Computed values

Q: What does r2SCAN, an upper bound give for Sr2Bi2ZnTi3O12 in R3, no. 146?
A: The stabilisation energy of the polar phase relative to the non-polar reference is 38.9 meV/atom and the energy barrier for polarization reversal is 38.9 meV/atom.